formula	case	functional	remark	shortest adsorbate–surface S–Ru distance [Å]
PhSH adsorbed on Ru(0001), with a quarter layer of O in hcp hollows (2×2)	associative (non-dissociative) adsorption at 0.99 nm⁻²	vdW-DF2	at best metastable, as a reacted form is lower in r2SCAN+rVV10	2.56